Simulation summary

When WLiKF6 [No. 15] is calculated with r2SCAN+U, the electron DOS effective mass is 21 m₀, the conduction band effective density of states Nc at 300 K is 2.5e+21 cm^-3, the energy separation to the next conduction band of the same spin is 0.00 eV, the exchange splitting between the conduction band minima of the two spin channels is 1.01 eV, the effective mass of holes is 38 m₀ and the hole DOS mass mdh is 12 m₀. When Ca3Si2P4 [No. 14] is calculated with r²SCAN, the electron DOS effective mass is 1.5 m₀, the conduction band effective density of states Nc at 300 K is 4.4e+19 cm^-3, the energy separation between the two lowest conduction bands is 0.00 eV, the effective mass of holes is 0.75 m₀, the hole DOS mass mdh is 0.83 m₀ and the NV (300 K) is 1.9e+19 cm^-3. When C9H18N2O3S [No. 4] is calculated with r2SCAN+rVV10, the electron DOS effective mass is 19 m₀, the conduction band effective density of states Nc at 300 K is 2e+21 cm^-3, the energy separation between the two lowest conduction bands is 0.00 eV, the effective mass of holes is 8.0 m₀, the hole DOS mass mdh is 5.7 m₀ and the NV (300 K) is 3.4e+20 cm^-3. When Th3WN6 [Cmc21] is calculated with r²SCAN, the electron DOS effective mass is 3.4 m₀, the conduction band effective density of states Nc at 300 K is 1.6e+20 cm^-3, the energy separation between the two lowest conduction bands is 0.21 eV, the effective mass of holes is 2.0 m₀, the hole DOS mass mdh is 3.8 m₀ and the NV (300 K) is 1.9e+20 cm^-3. When CoTlSbF6 [No. 143] is calculated with r2SCAN+U, the electron DOS effective mass is 10 m₀, the conduction band effective density of states Nc at 300 K is 8.4e+20 cm^-3, the energy separation to the next conduction band of the same spin is 0.40 eV, the exchange splitting between the conduction band minima of the two spin channels is 0.39 eV, the effective mass of holes is 7.8 m₀ and the hole DOS mass mdh is 8.0 m₀. When AlScSe3 [No. 62] is calculated with r2SCAN+rVV10, the electron DOS effective mass is 3.1 m₀, the conduction band effective density of states Nc at 300 K is 1.4e+20 cm^-3, the energy separation between the two lowest conduction bands is 0.00 eV, the effective mass of holes is 0.78 m₀, the hole DOS mass mdh is 2.4 m₀ and the NV (300 K) is 9.5e+19 cm^-3. We ran r²SCAN on Ba2As2O5 [No. 14] and found that its electron DOS effective mass is 1.3 m₀, its conduction band effective density of states Nc at 300 K is 3.9e+19 cm^-3, its energy separation between the two lowest conduction bands is 0.60 eV, its effective mass of holes is 4.9 m₀, its hole DOS mass mdh is 5.9 m₀ and its NV (300 K) is 3.6e+20 cm^-3. We ran r2SCAN+rVV10 on ThCs2Br5Cl [No. 107] and found that its electron DOS effective mass is 18 m₀, its conduction band effective density of states Nc at 300 K is 2e+21 cm^-3, its energy separation between the two lowest conduction bands is 0.18 eV, its effective mass of holes is 1.9 m₀, its hole DOS mass mdh is 3.9 m₀ and its NV (300 K) is 1.9e+20 cm^-3. We ran r2SCAN+rVV10 on RbCdSbBr6 [P312] and found that its electron DOS effective mass is 1.7 m₀, its conduction band effective density of states Nc at 300 K is 5.5e+19 cm^-3, its energy separation between the two lowest conduction bands is 0.35 eV, its effective mass of holes is 9.7 m₀, its hole DOS mass mdh is 11 m₀ and its NV (300 K) is 9.2e+20 cm^-3. We ran r2SCAN+U on FeAg3F8 [No. 1] and found that its electron DOS effective mass is 4.4 m₀, its conduction band effective density of states Nc at 300 K is 2.3e+20 cm^-3, its energy separation to the next conduction band of the same spin is 0.28 eV, its effective mass of holes is 1.5 m₀, its hole DOS mass mdh is 3.3 m₀ and its NV (300 K) is 1.5e+20 cm^-3. We ran r2SCAN+U on CoNi2K2O6 [No. 12] and found that its electron DOS effective mass is 11 m₀, its conduction band effective density of states Nc at 300 K is 9.5e+20 cm^-3, its energy separation to the next conduction band of the same spin is 0.30 eV, its effective mass of holes is 2.8 m₀, its hole DOS mass mdh is 3.5 m₀ and its NV (300 K) is 1.7e+20 cm^-3. When MnBi2Se4 [No. 12] is calculated with r2SCAN+rVV10, the electron DOS effective mass is 0.57 m₀, the conduction band effective density of states Nc at 300 K is 1.1e+19 cm^-3, the energy separation to the next conduction band of the same spin is 0.09 eV, the effective mass of holes is 0.65 m₀, the hole DOS mass mdh is 0.76 m₀ and the NV (300 K) is 1.7e+19 cm^-3.